First-principles data

HfSiO4 with an amorphous structure, one Kr atom, saddle-point configuration at one model cell's migration bottleneck, inside a ring containing 2 Hf, 5 Si and 7 O, centre 2.26 Å from the nearest atom of the guest-free glass, minimum guest–host distance 2.74 Å (Kr–O) by r²SCAN+rVV10 (remark: a learned potential made the glass) => q_Bader(Kr) 0.02 e, largest single-atom displacement of the glass network 0.49 angstrom, energy cost of deforming the glass 0.79 eV
a-SiOCN containing 11 at.% H (Si40O40N18C10H14 cell), one Kr atom, at rest in the lowest-energy site of one cell, centered 2.99 Å from the nearest atom of the pristine glass, shortest contact Kr–H 3.00 Å by r²SCAN+rVV10 (remark: the glass is a bond-switching model) => q_Bader(Kr) 0.01 e, largest single-atom displacement of the glass network 0.97 angstrom, energy cost of deforming the glass -0.01 eV
Si2N2O with an amorphous structure, one Kr atom, at one cell's bottleneck, in a ring of 6 Si, 3 N and 3 O atoms, centred 1.46 Å from the nearest atom of the undisturbed glass, closest contact Kr to Si 2.24 Å, at the transition state by r²SCAN+rVV10 (remark: a learned potential made the glass; bonds of the glass change) => q_Bader(Kr) -0.03 e, largest single-atom displacement of the glass network 1.72 angstrom, energy cost of deforming the glass 5.03 eV, residual network strain energy once the penetrant is removed 1.42 eV
amorphous Al2O3, one Kr atom, at one cell's bottleneck, in a ring of 6 Al and 6 O atoms, centred 1.17 Å from the nearest atom of the undisturbed glass, closest contact Kr to Al 2.39 Å, at the transition state by r²SCAN+rVV10 (remark: a learned potential made the glass; bonds of the glass change; a lower path may be missing) => q_Bader(Kr) -0.08 e, largest single-atom displacement of the glass network 1.51 angstrom, energy cost of deforming the glass 4.01 eV, residual network strain energy once the penetrant is removed 0.30 eV